* Zn5AuCo [P4/mmm]: r²SCAN total magnetic moment per atom 0.00 μB/atom
* AgMg2Ba [R3m]: r²SCAN total magnetic moment per atom 0.07 μB/atom
* Bi4Pd15Rh [P4/mmm]: r²SCAN total magnetic moment per atom 0.00 μB/atom
* Cr2BiSbO8 [Cmmm]: r²SCAN+U total magnetic moment per atom 0.00 μB/atom
* Mn13Fe3 [Amm2]: r²SCAN total magnetic moment per atom 0.60 μB/atom
* MnCe2Rb2Se6 [C2/m]: r²SCAN+rVV10 total magnetic moment per atom 0.45 μB/atom
* ZnMn8Nb3 [Cm]: r²SCAN total magnetic moment per atom 0.07 μB/atom
* Pt4Mn3Nb2 [C2/m]: r²SCAN total magnetic moment per atom 0.00 μB/atom
* PuGaIn2I6 [R3]: r²SCAN+rVV10 total magnetic moment per atom 0.00 μB/atom
* CoYP [P-6m2]: r²SCAN total magnetic moment per atom 0.00 μB/atom
* RbSrMnBr5 [C2/c]: r²SCAN+U+rVV10 total magnetic moment per atom 0.62 μB/atom
* LiBa4Pu3O12 [C2/m]: r²SCAN total magnetic moment per atom 0.15 μB/atom
* VAlNa2F7 [Imma]: r²SCAN+U total magnetic moment per atom 0.00 μB/atom
* BiY2 [Pnma]: r²SCAN+rVV10 total magnetic moment per atom 0.37 μB/atom
* Sc3PuB4O12 [C2]: r²SCAN total magnetic moment per atom 0.25 μB/atom
* RuNiLa2O6 [R-3]: r²SCAN+U total magnetic moment per atom 0.00 μB/atom
* Fr2NaAmCl6 [Fm-3m]: r²SCAN+rVV10 total magnetic moment per atom 0.60 μB/atom
* FeRh2Pd [R-3m]: r²SCAN total magnetic moment per atom 1.06 μB/atom
* MnP3O9 [Pccn]: r²SCAN+U total magnetic moment per atom 0.00 μB/atom
* FeHf6P2 [P-62m]: r²SCAN total magnetic moment per atom 0.00 μB/atom
* NpY2O6 [P4_2/mnm]: r²SCAN+U total magnetic moment per atom 0.00 μB/atom
* CrBe2RbF8 [R-3]: r²SCAN+U total magnetic moment per atom 0.25 μB/atom
* NpZn3Cs2F12 [R-3m]: r²SCAN+U total magnetic moment per atom 0.17 μB/atom
* Ag7Cr [Fm-3m]: r²SCAN total magnetic moment per atom 0.57 μB/atom